First-principles data

LAK on r2SCAN geometries predicts that an O atom (bonded to 1 In, 1 Ga and 1 Zn; 3.80 Å from the defect) at interstitial H (charge +1; as a hydroxyl; nearest metals Zn at 2.4 Å, Zn at 2.4 Å, Ga at 2.7 Å, In at 2.9 Å and Zn at 3.4 Å) in underdense amorphous InGaZnO₄ of density 4.75 g/cm³ (remark: such values missed their lab check; a learned potential made the glass) has a ¹⁷O quadrupole coupling C_Q (eQV_zz/h) of 4.16 MHz.